| compound | symmetry | system | theory | result |
|---|---|---|---|---|
| Cu2CdO4 | I4_1/a | - | r2SCAN+U | four-phonon scattering fraction for heat-carrying modes at room temperature from the Boltzmann transport equation with r2SCAN+U 6.0 % |
| Cu2Cd3(PO4)4 | P1 | - | r2SCAN+U | four-phonon scattering fraction for heat-carrying modes at room temperature from the Boltzmann transport equation with r2SCAN+U 16.8 % |
| Cu2NiTeO6 | Ibca | temperature: 300 | r2SCAN+U | four-phonon scattering fraction for heat-carrying modes at room temperature from the Boltzmann transport equation with r2SCAN+U 22.6 %; mean free path at which the normalized cumulative κph reaches 0.5 at room temperature in r²SCAN+U BTE calculations 6.6 nm |
| ScCrCl6 | P-31c | - | r2SCAN+U+rVV10 | four-phonon scattering fraction for heat-carrying modes at room temperature from the Boltzmann transport equation with r2SCAN+U 12.0 %; mean free path at which the normalized cumulative κph reaches 0.5 at room temperature in r²SCAN+U BTE calculations 23.7 nm |
| Ti2V(PO4)3 | Cmcm | temperature: 300 | r2SCAN+U | four-phonon scattering fraction for heat-carrying modes at room temperature from the Boltzmann transport equation with r2SCAN+U 3.2 %; mean free path at which the normalized cumulative κph reaches 0.5 at room temperature in r²SCAN+U BTE calculations 42.3 nm |